First-principles data

r2SCAN run on HfNb₂Mo₃ (P4/mmm), Zr substituting for Nb, on 1 of 8 sublattice sites finished: length of lattice vector a = 3.246 Å, unit cell dimension c = 9.844 Å, ⟨dNN⟩ (dopant site, 8-fold coordination) = 2.828 Å, relative change in volume per atom = 0.848 %
HSE06 run on Cd₃Zn₂SeTe₄ (I4̄m2) finished: formation enthalpy = -0.6 eV per atom
HSE06+D3(BJ) run on Ta₂Mo₂SSe₇ (Pm), Te substituting for Se (site 4 of 7), on 1 of 14 sublattice sites finished: DOS near EF (about ±0.4 eV) = 0.267 states/eV per atom
LDA run on Ca₂AuO₂Br (R3̄m) finished: electron effective mass m* = 0.56 m₀
MACE-MPA-0 (machine-learned potential) run on CaNi₄Sn₆ (I4̄2m) (remark: without LO-TO splitting) finished: highest optical phonon frequency at Γ = 216 cm⁻¹
r2SCAN run on Ru₃Rh₃Co(112̄0) slab (R3m), film thickness 4.0 Å (remark: doubtful) finished: DOS near EF (about ±0.2 eV) = 1.180 states/eV per atom, spin polarization near the Fermi level = -4.25 %, largest local magnetic moment (spin contribution) = 2.230 μ_B
PBEsol run on Hf₃Rh₂PdAl₃ (P6̄2m) (remark: without LO-TO splitting) finished: highest optical phonon frequency at Γ = 334 cm⁻¹
optB88-vdW run on Co₂Pd₂PtMn₄ (C2/m) (remark: doubtful: it includes the strain energy of another functional's geometry) finished: formation enthalpy = 0.0 eV per atom